Simulation summary

amorphous InGaZnO4 surface at a coverage of 6.9 OH per nm², surface Zn atom (bonded to 4 O; 1.1 Å below the adsorbate-free surface's top heavy atom) beside intact adsorbed WF6, 0.86 nm⁻² coverage by r²SCAN ΔSCF on r²SCAN+rVV10 geometries (remark: its lab check passed, but had no case like this; one small patch, and a learned potential made the glass; the surface is metastable, as it has a lower form; a bond of the surface opens) => Zn 2p3/2 core-level shift with respect to the substrate line 1.08 eV, initial-state part of BE(Zn 2p3/2) − BE(substrate Zn 2p3/2) 0.83 eV, ΔBE_final(Zn 2p3/2) vs. substrate peak 0.25 eV